Calculated properties

Within r²SCAN, an O vacancy in amorphous In-Zn oxide (In:Zn = 2:1) (168-atom sample no. 7, Fermi level at the conduction band minimum, against ½O2) (remark: a learned potential made the glass; not checked against measurements; corrected for the glass's own relaxation) is found to have an E<sub>f</sub> + E<sub>m</sub> (lowest formation energy, long-range migration barrier), q = +2 of 2.35 eV.